{"compound": "clean (111) surface of iridium", "system": "surface Ir atom (bonded to H and 9 Ir; level with the adsorbate-free surface's top heavy atom; one of 4 alike) beside reacted AsH3 (split into As (on Ir) and 3 × H (on Ir)), surface concentration Γ = 0.98 nm⁻²", "method": "r2SCAN on r2SCAN+rVV10 geometries", "remark": "other products may be lower", "ground-state Bader charge of Ir [e]": -0.03, "Bader charge of Ir with the core hole (hole charge included) [e]": -0.19}